DFT results

1. an O vacancy near the interface of SiO2 on 4H-SiC(1-100), 3.2 Å into the amorphous SiO2 from interface 2, at a site bonded to 2 Si: r2SCAN meta-GGA (remark: one site in one model; one charge is only metastable; not converged with the cell's size; the same calculation in HSE06 missed its lab check) position of the +2/0 charge transition level relative to the valence-band maximum of 4H-SiC -0.36 eV